At the r2SCAN+rVV10 level, the reaction SiCl2(g) + Cl* → SiCl3* (insertion in a surface bond) at a surface Si atom on chlorine-passivated silicon (001) 2×1 surface at −3.0% strain parallel to the surface (2.22 nm² supercell) shows a new Si-Si bond length in the product of 2.36 Å and a d(Si-Cl) of the new bond, product of 2.04 Å.
At the r2SCAN+rVV10 level, the reaction SiHCl(g) → SiHCl* (addition to dangling bonds; one Si atom bonds to the bare site) at a bare Si atom on 4H-SiC (11-20) surface with the remaining sites H-covered (H on an adjacent C, 1.07 nm² surface cell) shows a new Si-Si bond length in the product of 2.37 Å.